{"formula": "clean (110) surface of molybdenum", "case": "C atom (bonded to 3 C and Ru; one of 2 alike) of intact adsorbed (2,4-dimethylpentadienyl)(ethylcyclopentadienyl)ruthenium, surface coverage 0.89 nm⁻²", "xc": "r2SCAN on r2SCAN+rVV10 geometries", "remark": "partly dissociated, with a bond stretched by over 18%", "Bader charge of C (ground state) [e]": -0.03, "Bader charge of C (with the core hole, counting its charge) [e]": -1.20, "adsorbate's gain of Bader electrons with the core hole (which overstates the charge transfer)": 0.79, "range of the initial-state C 1s shifts over the like atoms (highest less lowest) [eV]": 0.12}
{"formula": "hafnia", "sg": "Pca2₁", "case": "lanthanum–tantalum defect pair (La_Hf–Ta_Hf), charge -1, spin 1/2, about C1 symmetry, nucleus: O with 1 Ta at 1.94 Å, 1 Hf at 2.05 Å and 1 La at 2.41 Å, 1.94 Å from the atom with the most spin", "xc": "HSE", "remark": "the electron may be partly the host's own", "isotropic ¹⁷O hyperfine coupling a [MHz]": 2.97, "axial ¹⁷O hyperfine coupling b (A∥ = a + 2b) [MHz]": -3.27, "quadrupole coupling eQVzz/h of ¹⁷O [MHz]": -1.56, "field-gradient asymmetry η": 0.31, "net spin on the atom (in its Voronoi cell) [electrons]": 0.037, "net p spin on the atom (in its PAW sphere) [electrons]": 0.001}
{"formula": "the reaction SiI2OH* → SiIOH* + I* on Mo/Si-terminated tetragonal MoSi2(110)", "xc": "harmonic transition-state theory on r2SCAN+rVV10//rev-vdW-DF2", "remark": "the same calculation in rev-vdW-DF2 missed its lab check on barriers", "log10 of the forward rate constant in s⁻¹ (200 °C)": 11.5, "log10 of the forward rate constant in s⁻¹ (300 °C)": 11.7, "log10 of the forward rate constant in s⁻¹ (400 °C)": 11.8, "log10 of the backward rate constant in s⁻¹ (300 °C, per site at unit coverages)": 12.1}
{"formula": "product complex of the gas-phase protolysis Nb((CH3)3CN)(N(CH3)2)3 + (CH3)2NNH2 → Nb(CH3N(CH3)NH)((CH3)3CN)(N(CH3)2)2 + HN(CH3)2", "case": "multiplicity = 1", "xc": "PW6B95-D3(BJ)//ωB97X-D3(BJ)", "remark": "not checked against measurements", "enthalpy at 298 K relative to the separated reactants [kJ/mol]": -55.5}
{"formula": "zirconium nitride", "sg": "Fm3̄m", "case": "chromium hopping between interstitial positions", "xc": "r²SCAN", "Bader charge of Cr (at the transition state) [e]": 0.23, "magnetic moment of Cr (at the transition state) [μB]": 0, "relaxation volume (at the transition state) [Å³]": 18.3, "shortest Cr-N distance (at the transition state) [Å]": 1.87, "shortest Cr-Zr distance (at the transition state) [Å]": 2.02}
{"formula": "Al₃Y", "sg": "P6₃/mmc", "case": "carbon–vacancy defect pair (Cᵢ–V_Al)", "xc": "r²SCAN", "remark": "not checked against measurements; probably only metastable against splitting into two defects", "formation energy relative to that of C's most stable site (extreme Al-rich limit, where a native defect costs no energy) [eV]": 2.25, "formation energy relative to that of C's most stable site (extreme Y-rich limit, where a native defect costs no energy) [eV]": 1.07, "formation energy relative to that of C's most stable site (chemical potentials midway between their two extremes) [eV]": 1.66}
{"formula": "Si-Si oxidation in the Si(SiH₃)(OH)₂-SiH₃ silicon cluster model by H₂O₂(aq)", "case": "cluster-continuum, 1 added explicit waters, etchant at 1 M, stepwise oxidative path", "xc": "ωB97M-V/SMD//B3LYP-D4", "remark": "this method missed its lab check", "Gibbs energy of the reactant complex relative to the separated reactants (25 °C) [kJ/mol]": 21.8, "Gibbs energy of the first transition state relative to the separated reactants (Si-O forms and 2 H transfers, 25 °C) [kJ/mol]": 105.6, "Gibbs energy of the intermediate relative to the separated reactants (adduct, 25 °C) [kJ/mol]": 71.6, "Gibbs energy of the second transition state relative to the separated reactants (Si-O forms, Si-Si breaks, O-O breaks and H transfer, 25 °C) [kJ/mol]": 85.9, "Gibbs energy of the product complex relative to the separated reactants (25 °C) [kJ/mol]": -534.2}
{"formula": "thermal ALD of TiSi2 on Si/Ti-terminated C54-TiSi2(131) (axes a < b < c) from TiCpCl3, then SiH4, then H2", "case": "doses: 10 Pa for 2 s then 100 Pa for 10 s then 100 Pa for 10 s, with 5 s purges", "xc": "a mean-field microkinetic model on optB88-vdW//rev-vdW-DF2 (worse than guessing on published processes)", "remark": "this model missed its lab check; the model has no sink for the precursor's carbon, so any that stays limits growth; some by-products' volatility is assumed; saturation is unsure, as dense layers rebuild the surface; self-limited growth, with solid SiC favoured", "net Si growth per cycle (400 °C) [atoms/nm²]": 1.8, "net Ti growth per cycle (400 °C) [atoms/nm²]": 0.97}